Calculated properties

Q: What does r2SCAN give for Mg substituting for Bi in Bi2Pd (space group Fm-3m) (1 in 16) (remark: doubtful)?
A: The energy of substitution is -0.51 eV.